Simulation summary

NbWMo2Ge8 in Pmmm, ε_[100] = +1%, uniaxial by LDA -> electronic DOS in a window of about ±0.4 eV centered on the Fermi energy 0.298 states/eV per atom
Hf3Zr3Si2O16 in C2, using the Hf3Zr3Ti2O16 cell parameters by PBE -> nearest-neighbor distance averaged over all atoms 1.911 Å, average of the 4 shortest interatomic distances from the Si site 1.695 Å